First-principles data

* strontium metaniobate (space group Pnma): r2SCANh electronic permittivity 4.61, lowest optical vibration at Γ -62 cm⁻¹, highest vibration at Γ, with the longitudinal shift 897 cm⁻¹
* CaAgVO₄ (space group Pnma): r2SCAN+U electronic permittivity 4.08, lowest optical vibration 24 cm⁻¹, highest vibration at Γ, with the longitudinal shift 914 cm⁻¹, largest principal refractive index 2.12, largest principal Born charge of V 4.04 e
* Sr₂ZnSi₃ (space group Fmmm): r2SCAN energy of formation -0.5 eV/atom
* Mg₂TiIn₄ (space group I4/mmm): r2SCAN net moment 0.0 μB/atom
* BiSc₃Te₂ (space group R-3m): r2SCAN+rVV10 density 6.39 g/cm³, energy above competing phases 4 meV/atom, cohesive energy 4.55 eV/atom, states at Fermi level 0.45 per eV per atom
* Ca₅In₂Sb₆ (space group Pbam): r2SCAN's bands fitted to HSE06's (with spin-orbit coupling) band gap of the bands used, in HSE06 with spin-orbit coupling 0.53 eV
* TbCrTeO₆(0001) (space group P-31c): r2SCAN+U surface energy 1.5 J/m2
* ordered In₀.₅Al₀.₅N (space group Pmc2₁): r2SCAN+rVV10 volume 13 Å³/atom
* silver bismuth tungstate (space group C2/m): r2SCANh, of the electrons alone, at long wavelengths birefringence 0.090, refractive index 2.210
* CaGeN (space group P-3m1), temperature: 300, grain: 20: r2SCAN (remark: without scattering by electrons; metallic, and in good metals electrons carry most of the heat; the lattice part leaves out scattering by electrons, so may be too high) lattice thermal conductivity in its best direction at 300 K by the Boltzmann equation in r2SCAN 19.89 W/(m K), mean lattice thermal conductivity with one isotope of each element at 300 K by the Boltzmann equation in r2SCAN 16.28 W/(m K), lattice thermal conductivity along a at 300 K by the Boltzmann equation in r2SCAN 13.53 W/(m K), lattice thermal conductivity along b at 300 K by the Boltzmann equation in r2SCAN 13.53 W/(m K), lattice thermal conductivity along c at 300 K by the Boltzmann equation in r2SCAN 19.89 W/(m K)
* Bi₃InSe₆ (space group R3m): r2SCAN+rVV10 volume 28 Å³/atom
* cubic lanthanum(III) oxide (space group Ia-3), temperature: 600: Boltzmann equation in r2SCAN mean lattice thermal conductivity in r2SCAN at 600 K 3.42 W/(m K), lattice thermal conductivity in its worst direction at 600 K by the Boltzmann equation in r2SCAN 3.42 W/(m K), ratio of the best direction's lattice thermal conductivity to the worst's at 600 K by the Boltzmann equation in r2SCAN 1.00, mean width of the phonons, as a share of their frequency, at 600 K by the Boltzmann equation in r2SCAN 5.14 %, share of the lattice thermal conductivity that is tunnelling between modes at 600 K by the Boltzmann equation in r2SCAN 22.78 %
* MgFeCr4O8 (space group F-43m): derived from Berry phases under strain for piezoelectricity (r2SCAN+U, with HSE06's ε∞) sensing figure of a clamped film 3.0 GV/m
* Mg₂B (space group Fm-3m): Meep, on r2SCAN contrast of the mask's dense lines 92.8 %, mask's difference in best focus between two pitches 13.9 nm
* NaAlSnSe₄ (space group I-4): HSE06 calculated least direct gap 3.14 eV, density 3.84 g/cm³, energy above competing phases 0 meV/atom
* TaAl (space group Cmmm): r2SCAN shear modulus 67 GPa, Young's modulus 178 GPa